Simulation summary

* rock salt Al0.75Sc0.25N with P on 2.08% of the anion sites, stress-free, one quasi-random Al36Sc12PN47 cell: r2SCAN+rVV10 (remark: not checked against measurements) lattice constant a 4.195 Å
* NH3 adsorbed on Ir(211) precovered with 1.6 (Cp) per nm², 1.82 nm² cell: rev-vdW-DF2 net Bader charge on the adsorbate 0.19 e, work function change on adsorption -0.36 eV, highest harmonic wavenumber of the adsorbate 3445 cm-1
* a-InZnO (In:Zn = 1:5), Zn atom (with a share of the trapped electrons; neighbours O at 1.95, 1.95 and 2.03 Å; nearest metal Zn at 2.69 Å; 2.57 Å from the defect) at interstitial H (charge -1; as a hydroxyl; nearest metals Zn at 2.4 Å, Zn at 2.6 Å, Zn at 2.7 Å, Zn at 2.9 Å and Zn at 3.0 Å): r2SCAN (remark: not checked against measurements; a learned potential made the glass; it may ionize in a larger cell; metals trap two of the electrons, and in HSE06 such forms are almost never as stable as charge +1; without the cell's charged background, about 0.2 eV higher per unit of positive charge; with the core hole its sign may differ) initial-state Zn 1s binding-energy shift (relative to its element's mean in the defect-free film) 0.46 eV, initial-state Zn 1s binding-energy shift (relative to the same atom without the defect) 0.94 eV
* low-cristobalite SiO2(101) (single-silanol coverage: 4.9 nm⁻²), band of the Si-O stretch of OH bonded to Hf and Si (mixed with the motion of the slab's own bonds; bend of OH bonded to Si; 2 modes per cell) at the reacting site after the step O-HfCl3* + N2H4 → O-HfCl2(NHNH2)* + HCl (earlier: HfCl4 binds at O-H and loses Cl as HCl), 1.6 nm² cell: rev-vdW-DF2 (remark: such values missed their lab check in r2SCAN+rVV10; the product may have lower forms; less sure, as it couples to atoms that were held) harmonic wavenumber (intensity-weighted mean) 808 cm-1
* elementary step SiF2I* → SiF2* + I* at the Si/Ti-terminated (0001) surface of Ti5Si3: RPBE//rev-vdW-DF2 (remark: the program warned about an electronic state; the barrier may be far too high, as the top wasn't joined to the reactant; no saddle, as the path falls straight to the products) energy of the proposed path's top above the adsorbed reactant 0.66 eV
* amorphous multicomponent oxide with In, Ga and Zn cations in a mole ratio of 3:1:1, O atom (bonded to 3 In and 1 Zn; 2.63 Å from the defect) at an O vacancy holding two H (charge +2; as one H on metal and a hydroxyl; the missing O was bonded to 3 In and 1 Zn; nearest metals In at 2.1 Å, In at 2.2 Å, Zn at 2.7 Å, In at 2.7 Å and Zn at 2.9 Å): LAK on r2SCAN geometries (remark: such values missed their lab check; a learned potential made the glass) quadrupole coupling C_Q of ¹⁷O 0.75 MHz
* amorphous multicomponent oxide with In, Ga and Zn cations in a mole ratio of 1:4:1, Ga atom (bonded to 4 O at 1.81 to 1.88 Å) (the lower in coupling of 2 such), defect-free, quenched sample 4: HSE06 on r2SCAN geometries (remark: such values missed their lab check; a learned potential made the glass) quadrupole coupling C_Q of ⁷¹Ga 17.0 MHz
* monoclinic HfO2 in P21/c, interstitial Rh, charge 0, spin 1/2, about C1 symmetry, nucleus: Rh with 5 O at 2.11 to 2.44 Å and 2 Hf at 2.46 to 2.52 Å, part of the defect and with the most spin: PBEsol on HSE06 geometries (remark: this charge is never the stable one) net spin on the atom (in its Voronoi cell) 0.696 electrons
* reduced-density amorphous InGaZnO4 (ρ = 5.24 g cm⁻³), O atom (bonded to 3 In and 1 Zn; 3.53 Å from the defect) at an O vacancy holding two H (charge 0; as two H on metals; the missing O was bonded to 1 In, 1 Ga and 1 Zn; nearest metals Ga at 1.7 Å, Zn at 2.0 Å, In at 2.6 Å, Zn at 3.0 Å and In at 3.6 Å): r2SCAN (remark: not checked against measurements; a learned potential made the glass; includes a lasting rearrangement of the glass; with the core hole its sign may differ) initial-state O 1s binding-energy shift (relative to its element's mean in the defect-free film) 0.17 eV, initial-state O 1s binding-energy shift (relative to the same atom without the defect) -0.08 eV
* hydroxylated α-Al2O3(0001), with 15.3 bridging OH per nm², reaction W(CO)6 → W(CO)5* + CO (neutral ligand's displacement), 1.37 nm² cell: r2SCAN+rVV10 W-O distance at the transition state (a bond that the reaction forms) 3.38 Å, W-C distance at the transition state (a bond that the reaction breaks) 3.22 Å, lower bound on the transition state's imaginary frequency 80 cm-1
* Al(C2H5)3* → Al(C2H5)2* + C2H5* on Cl-precovered, Al-terminated Al3Ta(110) (7.2 Cl/nm²), 1.4 nm² cell: r2SCAN+rVV10//rev-vdW-DF2 (remark: the same calculation in rev-vdW-DF2 missed its lab check on clean surfaces' barriers; the barrier may be far too high, as the path may not begin at the reactant's lowest pose; the surface itself rearranges; counts from the reactant's rearranged layer; the top may be too high, as its layer is in a higher form than the reactant's; may include a further rebuilding of the surface; it binds differently on the clean surface; the clean surface's value is doubtful) energy of the transition state less that on the clean surface, both relative to the gas 1.30 eV
* a single P adatom on W(100): transition-state theory on PBEsol with r2SCAN+rVV10's prefactor (remark: the same calculation in r2SCAN+rVV10 missed its lab check on barriers) rate per path of hopping in the easiest direction (25 °C) 3.2e-20 s⁻¹, rate per path of hopping in the easiest direction (100 °C) 1.1e-13 s⁻¹, rate per path of hopping in the easiest direction (250 °C) 2.9e-06 s⁻¹, rate per path of hopping in the easiest direction (400 °C) 0.038 s⁻¹
* alpha-GeSe in Pnma, Si on Se's site: DD-RSH-CAM transition level above valence band (+2/0) 0.31 eV, transition level below conduction band (+2/0) 1.00 eV
* AlN:Ca,Zr (16.7 and 16.7 cat%, respectively), layered hexagonal structure with the layers fixed flat, clamped to the wurtzite phase's (0001) plane at +2% biaxial strain, one quasi-random Al32Ca8Zr8N48 cell: HSE06 on r2SCAN+rVV10 geometries (remark: not checked against measurements) energy relative to the wurtzite film 197.6 meV per formula unit
* ordered Mg0.5Zn0.5Se in P-4m2, Zr dopant on a Mg site, an ordered alloy, with the pure elements as reservoirs: rev-vdW-DF2 with HSE06 band edges (remark: not checked against measurements) formation energy with Fermi level in mid gap 1.06 eV, most stable charge with Fermi level in mid gap 2 e
* aqueous SiF3-OSi(OH)3 + F⁻ reaction (Si–O cleavage, SiO2 cluster model), no further explicit waters, etchant at 1 mol/L, associative path: LC-ωPBE-D3(BJ)/SMD//B3LYP-D4 (remark: this method missed its lab check; rough, as its top isn't a saddle; with so few waters the barrier may be far off) Gibbs energy barrier at 25 °C (largest rise from the reactants or any minimum reached first) 148.6 kJ/mol, log10 of the Eyring rate per bond in s⁻¹ (25 °C, 1 mol/L of etchant) -13.2
* a single W adatom on Cu(111) with Au in a quarter of its top layer: RPBE (remark: the same calculation in r2SCAN+rVV10 missed its lab check on metal adatoms; the added element's arrangement is assumed) adsorption energy from the free atom (negative if bound) -2.590 eV
* atomic oxygen adsorbed on Al-terminated NiAl(100): rev-vdW-DF2 shortest bond from adsorbate O to surface Al 1.76 Å
* B/Nb(110), 1.6 B atoms/nm², most stable site: rev-vdW-DF2 largest displacement of a host atom 0.44 Å, strain energy of the host lattice 0.81 eV
* aqueous conversion of [Cu(NH2OH)3(H2O)3]²⁺ (octahedral, doublet, ligand bound by 1 O on N and 2 amine N, protonated at O on N ×2 and amine N) to [Cu(NH2OH)3(H2O)2]²⁺ (square pyramidal, doublet, ligand bound by 1 O on N and 2 amine N, protonated at O on N ×2 and amine N), balanced by liquid water; ligand, in any protonation state: hydroxylamine: LC-ωPBE-D3(BJ)/SMD//B3LYP-D4 with no outer waters (remark: not checked against measurements) standard Gibbs energy change at 25 °C -2.5 kJ/mol
* excess W atom in non-crystalline Zr2Al2O7, charge +1, Fermi level at mid-gap, mean over cells' lowest sites: r2SCAN (remark: not checked against measurements; a learned potential made the glass) solution energy (against bulk W) 3.41 eV, solution energy (against a free W atom) -4.52 eV
* zinc-blende BP in F-43m, H on P's site, charge +2, H relaxed off the site: r2SCAN displacement of H from the lattice site 0.73 Å
* gas-phase ion-pair formation e⁻ + SiF3(SMe) → SiF3⁻ + SMe⁺ (rearranged) + e⁻: CCSD(T)//ωB97X-D3(BJ) (remark: not checked against measurements) thermochemical threshold energy at 0 K 9.52 eV
* solution-phase reaction HCl + Ge(OH)3(NHGeF3) → GeF3Cl + Ge(OH)3(NH2) (solvent: water), undissociated molecules at 1 mol/L in pure water, no explicit solvent: r2SCAN-D4/SMD//B3LYP-D4 (remark: checked against only a few measurements) Gibbs energy of reaction at 25 °C -19.4 kJ/mol
* InP in F-43m, S on P's site at the P core of the 90° Shockley partial, Burgers vector 1/6⟨112⟩, line along ⟨110⟩, glide plane (111), core structure: glide set, with the double-period reconstruction, one defect per 16.7 Å of line: HSE06 on r2SCAN geometries (remark: the same calculation in r2SCAN missed its lab check in Si; only the best place tried, as it's hardly bound or is repelled; includes the potential of a charged line, which depends on the cell) binding energy to the dislocation (positive if they attract, charge +1) -0.01 eV
* Si0.5Ge0.5(100)-2×1:H (one per dimer atom) after H→F exchange at 4.9 per nm², recoil ejection of Ge from the surface, kick along the outward normal to the Ge atom, which has 2 Ge-Si and 1 Ge-Ge bonds to the surface and lies 2.62 Å below the highest atom, 1.22 nm² cell at 0 K, one trajectory after a recoil of 7.486 eV: r2SCAN molecular dynamics kinetic energy of the Ge along the normal (at 136.3 fs) 0.83 eV, kinetic energy of the Ge along the normal (at 173.8 fs) 0.58 eV, kinetic energy of the Ge along the normal (at 217.3 fs) 0.43 eV
* the reaction Al(dmap)(CH3)* → Al(CH3)* + dmap* on Al/Cu-terminated θ-CuAl2(101), dmap: 1-dimethylamino-2-propoxide: harmonic transition-state theory on RPBE//rev-vdW-DF2 log10 of the forward rate constant in s⁻¹ (200 °C) 0.6, log10 of the forward rate constant in s⁻¹ (300 °C) 2.9, log10 of the forward rate constant in s⁻¹ (400 °C) 4.6, log10 of the backward rate constant in s⁻¹ (300 °C, per site at unit coverages) 6.5
* AlCTi2 in P63/mmc, Ga dopant on a Ti site: r2SCAN Bader charge of Ga 0.40 e, magnetic moment of Ga 0 μB, relaxation volume -1.2 Å³, shortest Ga-C distance 2.20 Å
* Al2Au in Fm-3m, dissolved Co, rich limits set by the pure elements or spontaneous vacancies, ignoring other compounds: PBEsol on r2SCAN geometries (remark: the same calculation in r2SCAN missed its lab check) equilibrium activation energy of diffusion by Al vacancies, from its most stable site (Au-rich) 2.82 eV, equilibrium activation energy of diffusion by Al vacancies, from its most stable site (Al-rich) 5.53 eV
* Si2Ti in Cmcm, dissolved In, rich limits set by the pure elements or spontaneous vacancies, ignoring other compounds: RPBE on r2SCAN geometries (remark: the same calculation in r2SCAN missed its lab check) equilibrium activation energy of diffusion by Si vacancies, from its most stable site (Ti-rich) 0.57 eV, equilibrium activation energy of diffusion by Si vacancies, from its most stable site (Si-rich) 1.26 eV
* O_i near the SiO2/4H-SiC interface on the polar c-plane faces, 4.6 Å into the 4H-SiC from interface 1, the Si face, (0001), of 4H-SiC against SiO2, bonded to 1 C + 1 Si at charge 0, bonded to 3 Si at charge -2: HSE06 (remark: one site in one model; a charge may be bound only by the small cell; this method missed its lab check) isotropic Si-29 hyperfine coupling of the atom with the most spin (charge state -1) -59.9 MHz
* a-InZnO (In:Zn = 1:2), O atom (neighbours Zn at 2.01 Å (which has 4 O), Zn at 2.01 Å (4 O), Zn at 2.04 Å (4 O), In at 2.21 Å (6 O)), defect-free, quenched sample 7, 1 eV broadening, energy scale calibrated to ZnO's measured peak: r2SCAN with half a core hole (remark: not checked against measurements; a learned potential made the glass) peak cross-section of the O K-edge absorption (the only peak) 1.31 Mb